Calculated properties

| formula | symmetry | functional | imaginary part of the interband dielectric function at 0.5 eV | imaginary part of the interband dielectric function at 0.75 eV | imaginary part of the interband dielectric function at 1 eV | imaginary part of the interband dielectric function at 1.25 eV | imaginary part of the interband dielectric function at 1.5 eV | imaginary part of the interband dielectric function at 2 eV |
|---|---|---|---|---|---|---|---|---|
| AuC₃Ta₄ | P6₃/mmc | r2SCAN meta-GGA | 59 | 45 | 33 | 39 | 35 | 22 |